Simulation summary

CrAlB3 (space group Cm, #8) / PW91 / density of states within about 0.4 eV of the Fermi level: 0.244 states/eV per atom
CuPt-ordered InAs0.5Sb0.5, germanium substitutional on antimony (GeSb), 1 in 7 / PBEsol / density of states within about 0.4 eV of the Fermi level: 0.141 states/eV per atom
W2MoGe2Si4 (space group Cm, #8), aluminum substitutional on silicon (AlSi) (next to 2 Ge, 3 Mo, 3 Si and 2 W), 1 in 12 / r²SCAN / density of states within about 0.4 eV of the Fermi level: 0.170 states/eV per atom
YTiZr2 (space group P3m1, #156), lutetium substitutional on zirconium (LuZr) (site 2 of 6), 16.7% Lu / PBE / density of states within about 0.4 eV of the Fermi level: 1.339 states/eV per atom
YAuSn (space group P6_3mc, #186), cadmium substitutional on gold (CdAu), 16.7% Cd / PBEsol / density of states within about 0.4 eV of the Fermi level: 0.309 states/eV per atom
NbWSe4 (space group P-6m2), In substituting for W, 1 in 4 / GFN1-xTB (tight binding) (remark: doubtful: it relaxed to a cell whose proportions differ from the given one's by over 8%) / density of states within about 0.4 eV of the Fermi level: 0.793 states/eV per atom
NbReSi (space group P31m, #157), arsenic substitutional on silicon (AsSi) (6-fold site), 1 in 9 / LAK / density of states within about 0.4 eV of the Fermi level: 0.427 states/eV per atom
HfZr2N3 (space group P-3m1, #164), oxygen substitutional on nitrogen (ON) (next to 6 Zr), 16.7% O / PBE / density of states within about 0.4 eV of the Fermi level: 0.339 states/eV per atom